Simulation summary

Calculations on C interstitial at the 1/3⟨11-20⟩(0001) edge dislocation in Co (space group P63/mmc) (b = 1/3⟨11-20⟩, line direction ⟨1-100⟩, slip plane (0001), one defect per 8.7 Å of dislocation line) with RPBE yield a distance from C to its nearest atom (at the core) of 1.86 Å, a Löwdin charge of C (at the core) of -0.99 e, a Hirshfeld moment of C (at the core) of 0.08 μB, a distance of its best site from the core's centre of 3.7 Å and an excess Voronoi volume of its best site in the clean core of 5.1 %. Calculations on interstitial carbon atom at the 1/2⟨111⟩ screw dislocation in Fe (space group Im-3m) (b = 1/2⟨111⟩, line direction ⟨111⟩, defect spacing of 7.4 Å along the line) with RPBE yield a distance from C to its nearest atom (in the bulk) of 1.78 Å and a Löwdin charge of C (in the bulk) of -0.96 e.